## Σ13 (510)[001] symmetric tilt grain boundary in bcc W
r²SCAN results
shortest W–W interatomic distance: 2.57 Å